First-principles data

We ran SOGGA on Mn$_6$BSi$_2$ (P-62m) and found that its formation energy is -0.44 eV/atom. We ran HSE06 on LaCuAuGe$_2$(100) (I-4m2) (4.3 Å thick film) (remark: doubtful: it includes the strain energy of another functional's geometry) and found that its surface energy is 1.18 J/m2. We ran SevenNet-0 (machine-learned potential) on Hf$_3$Zr$_2$C$_5$ (I4/mmm) and found that its formation energy is -0.94 eV/atom. When an arsenic-for-tin substitution (site 2 of 3) in Ca$_2$RhIr$_3$Sn$_4$ (C222) (1 of 12 replaced) is calculated with LDA (remark: doubtful: it includes the strain energy of another functional's geometry), the substitution energy is -0.06 eV. When a slab model of the (101) surface of Ca$_4$PtAu (approx. thickness: 12 Å, orientation: {111} (parent cubic basis), substitution: Mg for outermost Ca) is calculated with HSE06, the density of states within about 0.2 eV of the Fermi level is 0.306 states/eV per atom. We ran HSE06 on tetragonal zircon BiVO4 (I41/amd) and found that its lattice constant a is 7.310 Å and its lattice constant c is 6.410 Å. In the lab, it shows a = 7.303, c = 6.458 Å (dreyerite, zircon type). When a neutral gallium-on-aluminum antisite in a sheet of GaAlS$_3$ (periodic cell with 20 atoms) is calculated with LDA, the ionization potential is 6.70 eV. We ran MACE-MPA-0 (machine-learned potential) on V$_5$MnFe$_4$(110) (P4/mmm) (8.0 Å thick film) and found that its surface energy is 2.46 J/m2. We ran PET-OMat-S (machine-learned potential) on Y$_3$BiTe$_2$ (C2/m) and found that its volume is 30.2 Å³/atom. When a neutral antimony monovacancy in BaCaSb (P4/nmm) (periodic cell with 24 atoms) is calculated with AM05, the density of states within about 0.4 eV of the Fermi level is 1.212 states/eV per atom. We ran PBEsol on the (100) surface of BaZnOS (barium zinc oxysulfide) (Pca2$_1$) (15.6 Å thick film) and found that its electron affinity is 2.46 eV. When neutral hydrogen at an interstitial site in Ti$_6$CoGa$_2$ (P-62m) (27-atom host supercell, chemical potentials taken from the elemental phases) is calculated with vdW-DF3-opt1 (remark: doubtful: it includes the strain energy of another functional's geometry), the formation energy is -0.80 eV. We ran HSE06 on SnSi$_7$C$_8$ (C2) and found that its lattice constant a is 9.890 Å, its lattice constant b is 4.436 Å and its lattice constant c is 8.857 Å. When LaIr$_2$B$_2$C (I4/mmm) is calculated with r²SCAN, the lattice constant a is 3.875 Å, the lattice constant c is 10.49 Å, the density is 11.74 g/cm³, the mean distance to the nearest neighbour is 1.958 Å and the shortest distance between two atoms is 1.516 Å. We ran PET-OMat-S (machine-learned potential) on Fe$_4$Rh$_5$Zn (P4/mmm) and found that its elastic constant C44 is 104.8 GPa, its Poisson's ratio (Hill average) is 0.330, its longitudinal speed of sound in a polycrystal is 5.300 km/s, its transverse speed of sound in a polycrystal is 2.671 km/s and its elastic Debye temperature is 373.4 K. When a nanosheet of UO$_2$Cl is calculated with PBEsol+U+D4, the magnetic moment is 0.25 μB/atom. When Ag$_8$Cu (P-3m1) is calculated with r²SCAN, the density of states within about 0.4 eV of the Fermi level is 0.251 states/eV per atom. When a beryllium-for-germanium substitution in GeBi$_2$Te$_4$ (R-3m) (1 of 4 replaced) is calculated with HSE06 (remark: doubtful: it includes the strain energy of another functional's geometry), the substitution energy is 0.03 eV. We ran r²SCAN+rVV10 on Li substituting for Ge in MnCo2Ge (Fm-3m) (1 in 8) and found that its density of states within about 0.4 eV of the Fermi level is 0.463 states/eV per atom, its spin polarisation near the Fermi level is 46.60 %, its net spin moment of the cell is 37.51 μB and its largest spin moment on one atom is 3.123 μB. We ran HSE06 on a neutral nitrogen monovacancy (site 1 of 3) in ZrNb$_2$N$_3$ (P-6m2) (periodic cell with 48 atoms) and found that its density of states within about 0.4 eV of the Fermi level is 0.257 states/eV per atom. We ran HSE06 on a slab model of the (100) surface of CaAuZn$_3$ (ca. 8 Å thick, outermost gold exchanged for silver) and found that its work function is 3.53 eV. We ran HSE03+SOC on CsRbIn$_2$O$_2$(010) (Cm) (5.3 Å thick film) (remark: doubtful: the cells may differ in a second way, such as a distortion that only some of them made, so their differences needn't come from the stated change) and found that its calculated band gap is 0.97 eV. When the (110) surface of PdAg4Sn (C2/m) (7.6 Å film) is calculated with PBEsol, the density of states within about 0.2 eV of the Fermi level is 0.344 states/eV per atom. We ran r²SCAN on Cr$_2$Ag$_2$SbS$_6$ (C2/m) and found that its magnetic moment is 0.45 μB/atom. When Au$_3$Cu$_2$Zn$_3$ (P-62m) is calculated with r²SCAN+SOC, the density of states within about 0.4 eV of the Fermi level is 0.288 states/eV per atom. When a neutral titanium-on-palladium antisite (site 3 of 3) in Ti$_2$Pd$_3$Te$_8$Se$_2$ (P3m1) (periodic cell with 45 atoms) is calculated with optB88-vdW, the density of states within about 0.4 eV of the Fermi level is 0.580 states/eV per atom. When a neutral sulfur monovacancy (site 2 of 4) in TaSn$_3$S$_8$ (P2/m) (24-atom host supercell, chemical potentials taken from the elemental phases) is calculated with HSE06+D3(BJ) (remark: doubtful: it includes the strain energy of another functional's geometry), the formation energy is 2.17 eV. When Y$_6$MoO$_{12}$ (R-3) is calculated with r²SCAN+D3(BJ), the static dielectric constant is 26.0. When RaAg2SiSe4 (I222) is calculated with PBEsol, the transverse speed of sound in a polycrystal is 1.470 km/s and the elastic Debye temperature is 165.4 K. We ran PBEsol on Ba$_5$Zn$_4$Ga (P4/mmm) and found that its bulk modulus is 25 GPa. When the (110) surface of LaYInGa (P4mm) (5.2 Å film) is calculated with r²SCAN, the mean distance to the nearest neighbour is 3.148 Å, the distance between the film's outermost nuclei is 3.354 Å and the shortest distance between two atoms is 3.059 Å. When a slab model of the (110) surface of MgTaPt$_2$ (approximately 12 Å thick) is calculated with r²SCAN, the calculated band gap is 0.00 eV.